Computed values

Task: estimate the PET-MAD-S 1.6 (machine-learned potential) result for an In-on-Ge substitution (site 2 of 3) in rhombohedral Ge3Si10Sn (No. 160) (site fraction 1/9).
Answer: substitution energy 0.7 eV

Task: estimate the MACE-MPA-0 (machine-learned potential) result for Ta substituting for Sb (5-fold site) in Sb2AsS2 (C2/m) (1 in 12) (remark: doubtful: it includes the strain energy of another functional's geometry).
Answer: substitution energy -1.0 eV

Task: estimate the DFT (LDA) result for an O-on-N substitution in tetragonal CaN2Sn (No. 122) (site fraction 1/16).
Answer: substitution energy -1.7 eV

Q: What does DFT-r2SCAN give for a Mo-on-Zr substitution in hexagonal OZr3 (No. 182) (site fraction 1/18)?
A: The substitution energy is 1.7 eV.

Task: estimate the DFT-r2SCAN result for a Si-on-Ge substitution in hexagonal Cu3Ge2La (No. 194) (site fraction 1/12).
Answer: substitution energy 0.0 eV

Task: estimate the DFT-PBEsol result for Rh substituting for Sc in thortveitite (Sc2Si2O7) (C2/m) (1 in 8).
Answer: substitution energy 8.6 eV

Q: What does r²SCAN+SOC give for a Ge-on-Al substitution (next to 6 Al, 3 Hf and 3 Nb) in trigonal Al2C2Hf3Nb (No. 156) (site fraction 1/8)?
A: The substitution energy is -0.3 eV.

Q: What does DFT-HSE06 give for a Pb-on-In substitution in rhombohedral GaInO4Zn (No. 160) (site fraction 1/4) (remark: doubtful: it includes the strain energy of another functional's geometry)?
A: The substitution energy is 3.0 eV.

Task: estimate the DFT-HSE06 result for a Ba-on-Cs substitution (8-fold site) in tetragonal Cs3H5Mn (No. 140) (site fraction 1/12).
Answer: substitution energy 0.0 eV

Q: What does r²SCAN+SOC give for a Ba-on-Ca substitution in orthorhombic CaO8TeZr2 (No. 65) (site fraction 1/4)?
A: The substitution energy is 2.4 eV.

Q: What does DFT-PBEsol give for an Au-on-Rh substitution (site 2 of 3) in orthorhombic As3La2NiRh4 (No. 21) (site fraction 1/12) (remark: doubtful: it relaxed to a cell whose proportions differ from the given one's by over 8%)?
A: The substitution energy is 1.3 eV.

Q: What does PET-OMat-S (machine-learned potential) give for a Pb-on-In substitution (next to 2 Hg and 4 Te) in triclinic HgIn2Te2 (No. 2) (site fraction 1/12)?
A: The substitution energy is 0.0 eV.

Task: estimate the DFT-HSE06 result for a Cd-on-In substitution in tetragonal InPt6W (No. 123) (site fraction 1/4).
Answer: substitution energy 0.2 eV

Task: estimate the PBEsol+D3(BJ) result for a Bi-on-Si substitution in GaLiO6Si2 clinopyroxene (No. 15) (site fraction 1/8) (remark: doubtful: it includes the strain energy of another functional's geometry).
Answer: substitution energy 8.5 eV

Task: estimate the DFT-r2SCAN result for a Na-on-Sr substitution in rhombohedral O6RhRuSr2 (No. 148) (site fraction 1/6) (remark: doubtful: it includes the strain energy of another functional's geometry).
Answer: substitution energy 3.9 eV

Task: estimate the r²SCAN+SOC result for a Nb-on-Pt substitution in fluorite-type PtSn2 (site fraction 1/8) (remark: doubtful).
Answer: substitution energy 2.4 eV

Q: What does DFT-PBEsol give for a Br-on-Se substitution in orthorhombic NSeTi3 (No. 63) (site fraction 1/6)?
A: The substitution energy is 1.9 eV.

Q: What does DFT-r2SCAN give for Au substituting for Pd (site 2 of 2) in Pd2P2O7 (C2/c) (1 in 8)?
A: The substitution energy is 1.2 eV.

Q: What does DFT-PBEsol give for Bi substituting for Ge (next to 5 Ge, 2 Ta and 3 W) in Ta2WGe6 (C222) (1 in 24)?
A: The substitution energy is 2.4 eV.

Q: What does DFT-PBEsol give for an Y-on-Mg substitution in tetragonal CdMg2O5Zn2 (No. 119) (site fraction 1/10)?
A: The substitution energy is -1.5 eV.

Task: estimate the DFT-HSE06 result for Ti substituting for Y (3-fold site) in Y3InN2 (P63/mmc) (1 in 18).
Answer: substitution energy 0.6 eV

Task: estimate the MS1 result for a Br-on-S substitution (site 2 of 2) in monoclinic Cd4S3Se (No. 12) (site fraction 1/12) (remark: doubtful: it includes the strain energy of another functional's geometry).
Answer: substitution energy -0.3 eV

Q: What does AM05 give for Ge substituting for Te in MgTe (F-43m) (1 in 16) (remark: doubtful: it includes the strain energy of another functional's geometry)?
A: The substitution energy is 4.0 eV.

Q: What does vdW-DF3-opt2 give for a Cd-on-Sn substitution (next to 4 In, 6 Mg and 2 Sn) in triclinic In2Mg3Sn3 (No. 2) (site fraction 1/12) (remark: doubtful: it includes the strain energy of another functional's geometry)?
A: The substitution energy is 0.1 eV.

Q: What does SOGGA11 give for P substituting for S (site 2 of 4) in Hf2S2SeTe (P1) (1 in 8) (remark: doubtful: it includes the strain energy of another functional's geometry)?
A: The substitution energy is 2.5 eV.

Q: What does SevenNet-0 (machine-learned potential) give for V substituting for Hf in BaHfS3 (Cmmm) (1 in 6)?
A: The substitution energy is 3.1 eV.

Q: What does DFT-HSE06 give for a Zn-on-Ga substitution in cubic CoFeGaHf (No. 216) (site fraction 1/8)?
A: The substitution energy is 1.5 eV.

Q: What does MACE-MPA-0 (machine-learned potential) give for a Ni-on-Pd substitution in tetragonal Al4Ca3Pd4 (No. 121) (site fraction 1/12)?
A: The substitution energy is 1.0 eV.

Task: estimate the DFT-PBEsol result for a Cu-on-Ir substitution (11-fold site) in trigonal Ir3Si2 (No. 164) (site fraction 1/18).
Answer: substitution energy 1.5 eV

Task: estimate the r²SCAN+D3(BJ) result for a Sc-on-Zr substitution in 1T-Te2Zr (site fraction 1/9).
Answer: substitution energy -0.4 eV

Q: What does DFT-HSE06 give for a Br-on-O substitution in orthorhombic OSiTi3 (No. 63) (site fraction 1/6) (remark: doubtful: it includes the strain energy of another functional's geometry)?
A: The substitution energy is 7.3 eV.

Q: What does DFT-HSE06 give for a Sb-on-Bi substitution in tetragonal BiPd5Zn (No. 123) (site fraction 1/4)?
A: The substitution energy is -0.8 eV.